Simulation summary

We ran DFT-PBEsol on ordered Zr₁.₅Ti₀.₅N in Pm (+1.2% biaxial strain in the (010) plane) and found that its longest distance from Ti to its first shell of neighbours is 2.130 Å and its strain normal to the (010) plane is -0.639 %. When TiVO₄ (titanium vanadium oxide) in Pmn2₁ is calculated with DFT-PBEsol, the longest distance from Ti to its first shell of neighbours is 2.033 Å. When TiO₂-II (-0.5% uniaxial strain along [001]) is calculated with DFT-PBEsol, the longest distance from Ti to its first shell of neighbours is 2.089 Å and the mean transverse strain is 0.169 %. When TiWO₅ (titanium tungsten oxide) in Pm (-2% biaxial strain in the (001) plane) is calculated with DFT (r2SCAN), the longest distance from Ti to its first shell of neighbours is 2.228 Å and the strain normal to the (001) plane is 1.710 %. We ran DFT-PBE on karrooite (MgTi₂O₅) (+2% biaxial strain in the (001) plane) and found that its longest distance from Ti to its first shell of neighbours is 2.224 Å and its strain normal to the (001) plane is -1.436 %. When ordered Hf₀.₂₅Zr₀.₂₅Ti₀.₅GeSi in C222 (+0.75% uniaxial strain along [010]) is calculated with DFT (r2SCAN), the longest distance from Ti to its first shell of neighbours is 2.962 Å and the mean transverse strain is -0.133 %. We ran DFT-PBEsol on TiV₂NbO₈ (titanium vanadium niobium oxide) in Cmm2 (-2% uniaxial strain along [001]) and found that its longest distance from Ti to its first shell of neighbours is 1.983 Å and its mean transverse strain is 0.608 %. We ran DFT-PBEsol on pseudobrookite Fe₂TiO₅ (+3% biaxial strain in the (100) plane) and found that its longest distance from Ti to its first shell of neighbours is 2.134 Å and its strain normal to the (100) plane is -3.014 %.